According to r²SCAN, Ba₂PbNpO₆ in C2/m has an electron DOS effective mass of 2.7 m₀, a 300 K effective density of conduction-band states N_C of 1.1e+20 per cm³, a ΔE to next CB (same spin) of 0.07 eV, a hole effective mass m_h* of 4.0 m₀, a hole density-of-states effective mass of 4.6 m₀ and a valence band effective density of states N_v at room temperature of 2.5e+20 per cm³. At the r2SCAN+U level, BiMn₂O₆ in P3̄1m shows an electron DOS effective mass of 2.9 m₀, a 300 K effective density of conduction-band states N_C of 1.3e+20 per cm³, a ΔE to next CB (same spin) of 0.25 eV, a hole effective mass m_h* of 2.7 m₀, a hole density-of-states effective mass of 7.5 m₀ and a valence band effective density of states N_v at room temperature of 5.1e+20 per cm³.